We ran DFT-r2SCAN on Mn₆Ga₅ (space group C2/m) and found that its worst-axis resistivity scaling figure of merit ρ_0 × λ is 39.6 ×10⁻¹⁶ Ω m² and its transport spin polarization is 8 %.

When Zr₂Pt₂Cu₂InAl (space group P-4m2) is calculated with DFT-r2SCAN, the worst-axis resistivity scaling figure of merit ρ_0 × λ is 24.7 ×10⁻¹⁶ Ω m².

When FeTaTe2 (space group P21/c) is calculated with r2SCAN+rVV10, the worst-axis resistivity scaling figure of merit ρ_0 × λ is 227 ×10⁻¹⁶ Ω m² and the transport spin polarization is 89 %.

We ran DFT-r2SCAN on Sc₂IrPt (space group P4/mmm) and found that its worst-axis resistivity scaling figure of merit ρ_0 × λ is 16.0 ×10⁻¹⁶ Ω m².

We ran DFT-r2SCAN on Mg₄Pt₅Zn (space group P4/mmm) and found that its worst-axis resistivity scaling figure of merit ρ_0 × λ is 13.3 ×10⁻¹⁶ Ω m².

We ran DFT-r2SCAN on Y3Mg3Ir2Ga (space group P-62m) and found that its worst-axis resistivity scaling figure of merit ρ_0 × λ is 33.1 ×10⁻¹⁶ Ω m².

When La₂Ni₃AuSb₄ (space group P-4m2) is calculated with DFT-r2SCAN, the worst-axis resistivity scaling figure of merit ρ_0 × λ is 33.4 ×10⁻¹⁶ Ω m².

We ran DFT-r2SCAN on BaAu₂Al (space group Pnma) and found that its worst-axis resistivity scaling figure of merit ρ_0 × λ is 39.6 ×10⁻¹⁶ Ω m².

When Fe₂PSe₃ (space group Pm) is calculated with DFT-r2SCAN, the worst-axis resistivity scaling figure of merit ρ_0 × λ is 263 ×10⁻¹⁶ Ω m².

When Nb₂Rh₅Ga (space group Pbam) is calculated with DFT-r2SCAN, the worst-axis resistivity scaling figure of merit ρ_0 × λ is 72.7 ×10⁻¹⁶ Ω m².

We ran DFT-r2SCAN on Ta₆VMo₅ (space group Immm) and found that its worst-axis resistivity scaling figure of merit ρ_0 × λ is 11.3 ×10⁻¹⁶ Ω m².

When Ta₂WS₆ (space group C2/m) is calculated with r2SCAN+rVV10, the worst-axis resistivity scaling figure of merit ρ_0 × λ is 135 ×10⁻¹⁶ Ω m².

We ran DFT-r2SCAN on NiRhIr (space group I4mm) and found that its worst-axis resistivity scaling figure of merit ρ_0 × λ is 4.76 ×10⁻¹⁶ Ω m².

When Ba₂Zn₃ (space group Cmce) is calculated with DFT-r2SCAN, the worst-axis resistivity scaling figure of merit ρ_0 × λ is 29.7 ×10⁻¹⁶ Ω m².

We ran DFT-r2SCAN on Ti₆Ge₂Sb (space group P-62m) and found that its worst-axis resistivity scaling figure of merit ρ_0 × λ is 60.1 ×10⁻¹⁶ Ω m².

We ran DFT-r2SCAN on Mg₂Co (space group I4/mcm) and found that its worst-axis resistivity scaling figure of merit ρ_0 × λ is 18.1 ×10⁻¹⁶ Ω m² and its transport spin polarization is 81 %.

We ran DFT-r2SCAN on Sc₆CuIn₅ (space group Cmmm) and found that its worst-axis resistivity scaling figure of merit ρ_0 × λ is 27.8 ×10⁻¹⁶ Ω m².

When Zr3Fe5P4 (space group Pm) is calculated with DFT-r2SCAN, the worst-axis resistivity scaling figure of merit ρ_0 × λ is 141 ×10⁻¹⁶ Ω m².

When Nb₂Ni₃Rh₃ (space group Pmmm) is calculated with DFT-r2SCAN, the worst-axis resistivity scaling figure of merit ρ_0 × λ is 26.4 ×10⁻¹⁶ Ω m².

We ran DFT-r2SCAN on Fe₂IrPd (space group P4/mmm) and found that its worst-axis resistivity scaling figure of merit ρ_0 × λ is 20.4 ×10⁻¹⁶ Ω m².

When Y₈Cu (space group P-62m) is calculated with DFT-r2SCAN, the worst-axis resistivity scaling figure of merit ρ_0 × λ is 94.3 ×10⁻¹⁶ Ω m².

We ran DFT-r2SCAN on Ru₆GaAl₅ (space group Immm) and found that its worst-axis resistivity scaling figure of merit ρ_0 × λ is 7.07 ×10⁻¹⁶ Ω m².

We ran DFT-r2SCAN on MgAg₂Zn₄ (space group Cm) and found that its worst-axis resistivity scaling figure of merit ρ_0 × λ is 16.2 ×10⁻¹⁶ Ω m².

We ran DFT-r2SCAN on AgGa (space group R-3m) and found that its worst-axis resistivity scaling figure of merit ρ_0 × λ is 10.6 ×10⁻¹⁶ Ω m².

When Cm₂PN₄ (space group Pnma) is calculated with DFT-r2SCAN, the worst-axis resistivity scaling figure of merit ρ_0 × λ is 51.5 ×10⁻¹⁶ Ω m² and the transport spin polarization is 100 %.

We ran DFT-r2SCAN on BaCo₂P₂ (space group I4/mmm) and found that its worst-axis resistivity scaling figure of merit ρ_0 × λ is 41.7 ×10⁻¹⁶ Ω m² and its transport spin polarization is 38 %.

When ZrFe3Ge2 (space group P63/mmc) is calculated with DFT-r2SCAN, the worst-axis resistivity scaling figure of merit ρ_0 × λ is 22.5 ×10⁻¹⁶ Ω m².

When SrCdInGa₂ (space group I-4m2) is calculated with DFT-r2SCAN, the worst-axis resistivity scaling figure of merit ρ_0 × λ is 31.4 ×10⁻¹⁶ Ω m².

We ran DFT-r2SCAN on YMoRu (space group Imma) and found that its worst-axis resistivity scaling figure of merit ρ_0 × λ is 12.4 ×10⁻¹⁶ Ω m².

We ran DFT-r2SCAN on BaAuZn (space group C2/m) and found that its worst-axis resistivity scaling figure of merit ρ_0 × λ is 31.9 ×10⁻¹⁶ Ω m².

When SrPdAl₃ (space group Pnma) is calculated with DFT-r2SCAN, the worst-axis resistivity scaling figure of merit ρ_0 × λ is 33.2 ×10⁻¹⁶ Ω m².

When Mg4Ag5Sn (space group P4/mmm) is calculated with DFT-r2SCAN, the worst-axis resistivity scaling figure of merit ρ_0 × λ is 20.9 ×10⁻¹⁶ Ω m².